Computed values

Compound, System, Functional, Remark, d_avg of the bonds involved in the stretching mode [angstrom]
hydroxylated (101) face of α-cristobalite SiO2 with 4.9 OH nm⁻² present as single silanols, "band of the Si-O stretch of OH bonded to Ru and Si (one mode per cell) at the reacting site after the step O-Ru(EtCp)* + N2H4 → O-Ru(NHNH2)* + EtCpH (earlier: Ru(EtCp)(dmpd) binds at O-H and loses dmpd as Hdmpd; dmpd = 2,4-dimethylpentadienyl), 1.6 nm² per periodic cell", DFT (PBEsol), the product may have lower forms, 1.672